Simulation summary

crystal & space group & case & functional & remark & net spin on all the Hf atoms [electrons] & net spin on all the O atoms [electrons] & net spin on all the Si atoms [electrons] & net spin on all the Sn atoms [electrons] \\
\hline
monoclinic hafnium oxide & P2$_{1}$/c & defect pair of tin replacing hafnium and silicon replacing hafnium (Sn$_{\mathrm{Hf}}$–Si$_{\mathrm{Hf}}$), charge -1, spin 1/2, about C1 symmetry & r2SCAN on HSE06 geometries & this charge is never the stable one & 0.06 & 0.53 & 0.01 & 0.40 \\